Computed values

[r²SCAN] InGa7P8 (R3m), C substituting for P (site 3 of 8), 1 in 24: unit cell dimension a = 3.862 angstrom, unit cell dimension c = 76.10 angstrom, ⟨d⟩ from the doped site to its 4 NNs = 2.038 angstrom, change in average atomic volume = -2.035 %
[r²SCAN] InPt4 (C2/c), Cd_In defect, 1 in 6: unit cell dimension a = 6.964 angstrom, cell length b = 13.98 angstrom, unit cell dimension c = 4.183 angstrom, ⟨d⟩ from the doped site to its 13 NNs = 2.901 angstrom, change in average atomic volume = -0.142 %